DFT results

Task: estimate the vdW-DF-cx result for La6CuAuAl6Si4 (space group P-62m).
Answer: density of states within about 0.4 eV of the Fermi level 0.475 states/eV per atom

Q: What does DFT (PBEsol) give for VCo2Pt (space group P4/mmm)?
A: The density of states within about 0.4 eV of the Fermi level is 0.924 states/eV per atom, the spin polarisation near the Fermi level is -20.38 % and the largest spin moment on one atom is 0.621 μB.

Task: estimate the DFT (PBEsol) result for Br substituting for S in Pd3S (space group Cmcm) (1 in 8).
Answer: density of states within about 0.4 eV of the Fermi level 0.541 states/eV per atom

Q: What does r²SCAN+D3(BJ) give for a neutral Sn vacancy (site 2 of 2) in TaSn4Se10 (space group P-3m1) (45-atom cell) (remark: doubtful: the cells may differ in a second way, such as a distortion that only some of them made, so their differences needn't come from the stated change)?
A: The density of states within about 0.4 eV of the Fermi level is 0.167 states/eV per atom.

Task: estimate the WC result for Zn substituting for Pt (next to 4 Ag and 8 Pt) in ZrPt6Ag (space group P4/mmm) (16.7% Zn-doped).
Answer: density of states within about 0.4 eV of the Fermi level 0.419 states/eV per atom

Task: estimate the HSE06 hybrid DFT result for neutral Hf on the Cu site (13-fold site) in HfTi3Cu2 (space group P4mm) (24 atoms per supercell).
Answer: density of states within about 0.4 eV of the Fermi level 0.625 states/eV per atom

Task: estimate the OFR2 result for neutral N at an interstitial site in Zr2Ta4C5Si (space group Pm) (24 atoms per supercell).
Answer: density of states within about 0.4 eV of the Fermi level 0.320 states/eV per atom

Task: estimate the HSEsol result for Pb substituting for Al (site 1 of 2) in Ni4ZnAl3 (space group P4/mmm) (1 out of 12).
Answer: density of states within about 0.4 eV of the Fermi level 0.296 states/eV per atom

Task: estimate the DFT (PBEsol) result for Si substituting for C in Ta2GaC MAX phase (space group P63/mmc) (1 in 8).
Answer: density of states within about 0.4 eV of the Fermi level 0.393 states/eV per atom

Task: estimate the DFT (PBEsol) result for a neutral Y vacancy (14-fold site) in MgY4Rh5 (space group P4/mmm) (40 atoms per supercell).
Answer: density of states within about 0.4 eV of the Fermi level 0.455 states/eV per atom

Q: What does r2SCAN meta-GGA give for Ca4Ir4Ru3Au (space group P2/m)?
A: The density of states within about 0.4 eV of the Fermi level is 0.957 states/eV per atom, the shear modulus (Hill average) is 48.38 GPa, the Young's modulus (Hill average) is 131.6 GPa, the Poisson's ratio (Hill average) is 0.360, the longitudinal speed of sound in a polycrystal is 4.493 km/s and the transverse speed of sound in a polycrystal is 2.100 km/s.

Task: estimate the HSE06 hybrid DFT result for a neutral N vacancy in CaRhN (space group P42/mmc) (24-atom cell).
Answer: density of states within about 0.4 eV of the Fermi level 0.440 states/eV per atom

Task: estimate the HSE06 hybrid DFT result for neutral Ta on the Ti site in Ta2TiC3 (space group Pmmm) (48 atoms per supercell).
Answer: density of states within about 0.4 eV of the Fermi level 0.262 states/eV per atom

Q: What does vdW-DF3-opt2 give for Co substituting for Cu in MoCuAl4 (space group P4/mmm) (1 out of 4)?
A: The density of states within about 0.4 eV of the Fermi level is 0.549 states/eV per atom.

Task: estimate the r²SCAN+SOC result for AuAg12Sn3 (space group Amm2).
Answer: density of states within about 0.4 eV of the Fermi level 0.279 states/eV per atom

Task: estimate the DFT-LDA result for MnPdPt3Zn3 (space group Pmmm).
Answer: density of states within about 0.4 eV of the Fermi level 0.282 states/eV per atom, spin polarisation near the Fermi level -8.58 % and largest spin moment on one atom 3.740 μB